Computed values

We ran DFT (PBEsol) on VNb2CN2 [C2] (on the lattice of TaNb2CN2) (remark: doubtful) and found that its Drude ħω_p (rms average over x, y and z) is 3.589 eV.

We ran DFT (PBEsol) on tetragonal Hf2ZrC3 [I4/mmm, #139] (remark: doubtful) and found that its Drude ħω_p (rms average over x, y and z) is 3.139 eV and its c-axis Drude plasma frequency is 3.141 eV.

When B2 YRh is calculated with optB88-vdW, the Drude ħω_p (rms average over x, y and z) is 4.084 eV and the mean ρ_0 × λ over crystal directions is 15.10 10⁻¹⁶ Ω m².

We ran DFT (PBEsol) on trigonal Ga3N2P [P3m1, #156] (remark: doubtful) and found that its Drude ħω_p (rms average over x, y and z) is 2.061 eV, its c-axis Drude plasma frequency is 1.597 eV and its ρλ product along [001] is 121.0 10⁻¹⁶ Ω m².